LAK on r2SCAN geometries gives a Zn atom (bonded to 3 O; 3.40 Å from the defect) at an O vacancy holding two H (charge 0; as two H on metals; the missing O was bonded to 2 Ga and 1 Zn; nearest metals Zn at 1.7 Å, Ga at 1.9 Å, Ga at 2.1 Å, Ga at 3.1 Å and Zn at 3.3 Å) in amorphous indium gallium zinc oxide with an atomic ratio of In:Ga:Zn = 1:2:1 (remark: such values missed their lab check; a learned potential made the glass) a ⁶⁷Zn NMR quadrupolar coupling parameter C_Q of 55.3 MHz.
LAK on r2SCAN geometries predicts that a Zn atom (bonded to 4 O; 3.26 Å from the defect) at interstitial H (charge +1; as a hydroxyl; nearest metals Zn at 2.2 Å, Zn at 2.4 Å, Ga at 2.4 Å, In at 2.7 Å and Zn at 2.8 Å) in amorphous indium gallium zinc oxide with an atomic ratio of In:Ga:Zn = 1:3:6 (remark: such values missed their lab check; a learned potential made the glass) has a ⁶⁷Zn NMR quadrupolar coupling parameter C_Q of 22.7 MHz.
HSE06 on r2SCAN geometries gives a Zn atom (bonded to 4 O; 3.79 Å from the defect) at interstitial H (charge -1; as a hydroxyl; nearest metals Zn at 2.4 Å, Zn at 2.4 Å, Zn at 2.4 Å, Zn at 2.7 Å and Ga at 2.9 Å) in a-Ga-Zn-O (cation ratio Ga:Zn = 1:2) (remark: such values missed their lab check; a learned potential made the glass; it may ionize in a larger cell; metals trap two of the electrons, and in HSE06 such forms are almost never as stable as charge +1; includes a lasting rearrangement of the glass) a ⁶⁷Zn NMR quadrupolar coupling parameter C_Q of -10.8 MHz.
r2SCAN meta-GGA predicts that a Zn atom (bonded to 5 O; 2.66 Å from the defect) at interstitial H (charge -1; as a hydroxyl; nearest metals Ga at 2.4 Å, Zn at 2.7 Å, Ga at 2.7 Å, Ga at 3.0 Å and Zn at 3.1 Å) in a-Ga-Zn-O (cation ratio Ga:Zn = 2:1) (remark: such values missed their lab check; a learned potential made the glass; metals trap two of the electrons) has a ⁶⁷Zn NMR quadrupolar coupling parameter C_Q of -23.3 MHz and a η_Q of 0.75.
LAK on r2SCAN geometries gives a Zn atom (bonded to 4 O at 1.90 to 2.25 Å) in amorphous In-Zn oxide (In:Zn = 1:2) (defect-free, quenched sample 7) (remark: such values missed their lab check; a learned potential made the glass) a ⁶⁷Zn NMR quadrupolar coupling parameter C_Q of 39.8 MHz.
HSE06 on r2SCAN geometries gives a Zn atom (bonded to 5 O; 3.48 Å from the defect) at an O vacancy holding two H (charge +2; as one H on metal and a hydroxyl; the missing O was bonded to 3 In; nearest metals In at 2.0 Å, In at 2.1 Å, In at 2.3 Å, Zn at 3.4 Å and In at 3.6 Å) in a-In-Zn-O (cation ratio In:Zn = 5:1) (remark: such values missed their lab check; a learned potential made the glass) a ⁶⁷Zn NMR quadrupolar coupling parameter C_Q of -18.4 MHz.
HSE06 on r2SCAN geometries predicts that a Zn atom (bonded to 5 O; 2.93 Å from the defect) at an O vacancy holding one H (charge -1; as H on metal; the missing O was bonded to 1 In, 1 Ga and 2 Zn; nearest metals In at 1.6 Å, Ga at 1.6 Å, Zn at 2.5 Å, Ga at 2.9 Å and Zn at 2.9 Å) in amorphous indium gallium zinc oxide with an atomic ratio of In:Ga:Zn = 1:1:2 (remark: such values missed their lab check; a learned potential made the glass; metals trap two of the electrons, and in HSE06 such forms are almost never as stable as charge +1) has a ⁶⁷Zn NMR quadrupolar coupling parameter C_Q of 15.1 MHz.
HSE06 on r2SCAN geometries predicts that a Zn atom (bonded to 4 O; 2.89 Å from the defect) at an O vacancy with one H 3.4 Å away (charge -1; as H on metal; the missing O was bonded to 1 In, 1 Ga and 2 Zn; the metals nearest to the vacant site are In at 1.4 Å, In at 2.1 Å, In at 2.1 Å, Zn at 3.0 Å and Ga at 3.4 Å) in amorphous indium gallium zinc oxide with an atomic ratio of In:Ga:Zn = 4:2:3 (remark: such values missed their lab check; a learned potential made the glass; metals trap two of the electrons, and in HSE06 such forms are almost never as stable as charge +1) has a ⁶⁷Zn NMR quadrupolar coupling parameter C_Q of 37.6 MHz.
r2SCAN meta-GGA gives a Zn atom (bonded to 4 O; 1.92 Å from the defect) at an O vacancy (charge 0; the missing O was bonded to 2 In and 2 Zn; nearest metals In at 1.7 Å, Zn at 1.9 Å, Zn at 2.1 Å, In at 2.9 Å and Zn at 3.2 Å) in a-In-Zn-O (cation ratio In:Zn = 1:5) (remark: such values missed their lab check; a learned potential made the glass; it may ionize in a larger cell) a ⁶⁷Zn NMR quadrupolar coupling parameter C_Q of 21.9 MHz and a η_Q of 0.13.
LAK on r2SCAN geometries predicts that a Zn atom (bonded to 5 O; 3.44 Å from the defect) at an O vacancy (charge 0; the missing O was bonded to 1 Ga and 3 Zn; nearest metals Ga at 1.4 Å, Zn at 1.7 Å, Zn at 2.0 Å, Zn at 2.3 Å and Zn at 3.4 Å) in a-Ga-Zn-O (cation ratio Ga:Zn = 1:5) (remark: such values missed their lab check; a learned potential made the glass) has a ⁶⁷Zn NMR quadrupolar coupling parameter C_Q of -11.8 MHz.
LAK on r2SCAN geometries predicts that a Zn atom (bonded to 4 O at 1.90 to 2.29 Å) in amorphous indium gallium zinc oxide with an atomic ratio of In:Ga:Zn = 3:1:1 (pristine, quenched model 7) (remark: such values missed their lab check; a learned potential made the glass) has a ⁶⁷Zn NMR quadrupolar coupling parameter C_Q of 38.6 MHz.
LAK on r2SCAN geometries predicts that a Zn atom (bonded to 4 O at 1.93 to 2.03 Å) in a-Ga-Zn-O (cation ratio Ga:Zn = 1:1) (pristine, quenched model 6) (remark: such values missed their lab check; a learned potential made the glass) has a ⁶⁷Zn NMR quadrupolar coupling parameter C_Q of 25.7 MHz.
LAK on r2SCAN geometries gives a Zn atom (bonded to 4 O; 1.89 Å from the defect) at an O vacancy (charge +2; the missing O was bonded to 4 Zn; nearest metals Zn at 1.9 Å, Zn at 2.0 Å, Zn at 2.2 Å, Zn at 2.5 Å and Zn at 3.4 Å) in amorphous indium gallium zinc oxide with an atomic ratio of In:Ga:Zn = 1:1:4 (remark: such values missed their lab check; a learned potential made the glass; includes a lasting rearrangement of the glass) a ⁶⁷Zn NMR quadrupolar coupling parameter C_Q of -20.4 MHz.
HSE06 on r2SCAN geometries predicts that a Zn atom (bonded to 4 O; 3.77 Å from the defect) at interstitial H (charge -1; as a hydroxyl; nearest metals Zn at 2.3 Å, Zn at 2.5 Å, Zn at 2.7 Å, In at 2.7 Å and In at 2.7 Å) in amorphous In-Zn oxide (In:Zn = 1:3) (remark: such values missed their lab check; a learned potential made the glass; it may ionize in a larger cell; metals trap two of the electrons, and in HSE06 such forms are almost never as stable as charge +1) has a ⁶⁷Zn NMR quadrupolar coupling parameter C_Q of 16.1 MHz.
r2SCAN with semicore states gives a Zn atom (bonded to 4 O at 1.92 to 2.10 Å) in amorphous In-Ga-Zn oxide (In:Ga:Zn = 5:1:6) (defect-free, quenched sample 5) (remark: such values missed their lab check; a learned potential made the glass) a ⁶⁷Zn NMR quadrupolar coupling parameter C_Q of -25.6 MHz.
HSE06 on r2SCAN geometries predicts that a Zn atom (bonded to 4 O; 3.59 Å from the defect) at an O vacancy (charge +2; the missing O was bonded to 3 In and 1 Ga; nearest metals In at 2.2 Å, In at 2.3 Å, In at 2.5 Å, Ga at 2.6 Å and Ga at 3.1 Å) in amorphous indium gallium zinc oxide with an atomic ratio of In:Ga:Zn = 2:1:3 (remark: such values missed their lab check; a learned potential made the glass; the sign means little, as η is near 1) has a ⁶⁷Zn NMR quadrupolar coupling parameter C_Q of 16.7 MHz.
HSE06 on r2SCAN geometries predicts that a Zn atom (bonded to 4 O; 3.25 Å from the defect) at interstitial H (charge -1; as a hydroxyl; nearest metals Ga at 2.4 Å, Ga at 2.5 Å, Ga at 2.6 Å, Ga at 3.0 Å and In at 3.1 Å) in amorphous indium gallium zinc oxide with an atomic ratio of In:Ga:Zn = 1:4:1 (remark: such values missed their lab check; a learned potential made the glass; metals trap two of the electrons, and in HSE06 such forms are almost never as stable as charge +1) has a ⁶⁷Zn NMR quadrupolar coupling parameter C_Q of -17.8 MHz.
LAK on r2SCAN geometries gives a Zn atom (with a share of the trapped electrons; neighbours O at 1.98, 2.02 and 2.10 Å; nearest metal In at 2.72 Å; 4.08 Å from the defect) at interstitial H (charge -1; as a hydroxyl; nearest metals Zn at 2.5 Å, Zn at 2.6 Å, Zn at 2.7 Å, In at 2.9 Å and Zn at 3.2 Å) in a-In-Zn-O (cation ratio In:Zn = 1:1) (remark: such values missed their lab check; a learned potential made the glass; it may ionize in a larger cell; metals trap two of the electrons, and in HSE06 such forms are almost never as stable as charge +1) a ⁶⁷Zn NMR quadrupolar coupling parameter C_Q of 16.2 MHz and a η_Q of 0.26.
LAK on r2SCAN geometries predicts that a Zn atom (neighbours O at 1.92, 1.97, 2.00 and 2.20 Å; nearest metal Ga at 2.89 Å; 2.12 Å from the defect) at an O vacancy (charge +2; the missing O was bonded to 2 Ga and 1 Zn; nearest metals Ga at 1.9 Å, Zn at 2.1 Å, Ga at 2.6 Å, Ga at 3.2 Å and Zn at 3.3 Å) in amorphous indium gallium zinc oxide with an atomic ratio of In:Ga:Zn = 1:3:2 (remark: such values missed their lab check; a learned potential made the glass) has a ⁶⁷Zn NMR quadrupolar coupling parameter C_Q of 57.7 MHz and a η_Q of 0.26.
r2SCAN with semicore states gives a Zn atom (bonded to 4 O at 1.85 to 2.02 Å) in amorphous indium gallium zinc oxide with an atomic ratio of In:Ga:Zn = 2:3:1 (pristine, quenched model 7) (remark: such values missed their lab check; a learned potential made the glass) a ⁶⁷Zn NMR quadrupolar coupling parameter C_Q of -18.9 MHz.
LAK on r2SCAN geometries gives a Zn atom (bonded to 4 O; 3.79 Å from the defect) at an O vacancy holding one H (charge +1; as H on metal; the missing O was bonded to 2 In and 1 Zn; nearest metals Zn at 1.8 Å, In at 2.1 Å, In at 2.6 Å, In at 3.7 Å and Zn at 3.8 Å) in a-In-Zn-O (cation ratio In:Zn = 2:1) (remark: such values missed their lab check; a learned potential made the glass; includes a lasting rearrangement of the glass) a ⁶⁷Zn NMR quadrupolar coupling parameter C_Q of 38.1 MHz.
r2SCAN meta-GGA gives a Zn atom (bonded to 4 O; 3.67 Å from the defect) at interstitial H (charge -1; as H on metal; nearest metals Ga at 1.6 Å, Zn at 1.9 Å, Ga at 3.0 Å, Ga at 3.2 Å and Ga at 3.2 Å) in amorphous Ga-Zn oxide (Ga:Zn = 5:1) (remark: such values missed their lab check; a learned potential made the glass; usually not the lowest form at this charge) a ⁶⁷Zn NMR quadrupolar coupling parameter C_Q of 33.8 MHz and a η_Q of 0.68.
r2SCAN meta-GGA predicts that a Zn atom (bonded to 4 O; to 5 O without the defect; 2.41 Å from the defect) at an O vacancy with one H 2.1 Å away (charge -1; as H on metal; the missing O was bonded to 3 In and 1 Zn; the metals nearest to the vacant site are In at 1.6 Å, In at 1.8 Å, Zn at 2.4 Å, In at 2.8 Å and In at 3.5 Å) in amorphous indium gallium zinc oxide with an atomic ratio of In:Ga:Zn = 10:1:1 (remark: such values missed their lab check; a learned potential made the glass; it may ionize in a larger cell; metals trap two of the electrons, and in HSE06 such forms are almost never as stable as charge +1) has a ⁶⁷Zn NMR quadrupolar coupling parameter C_Q of 24.9 MHz and a η_Q of 0.42.
r2SCAN meta-GGA predicts that a Zn atom (neighbours O at 1.91, 1.99 and 2.06 Å; H at 1.63 Å; nearest metal Zn at 2.71 Å; 1.63 Å from the defect) at an O vacancy holding one H (charge -1; as H on metal; the missing O was bonded to 3 In and 1 Zn; nearest metals Zn at 2.1 Å, In at 2.3 Å, In at 2.5 Å, In at 2.5 Å and In at 2.8 Å) in InGaZnO4 (amorphous, low density, 5.53 g/cm³) (remark: such values missed their lab check; a learned potential made the glass; it may ionize in a larger cell; metals trap two of the electrons, and in HSE06 such forms are almost never as stable as charge +1) has a ⁶⁷Zn NMR quadrupolar coupling parameter C_Q of -21.6 MHz and a η_Q of 0.82.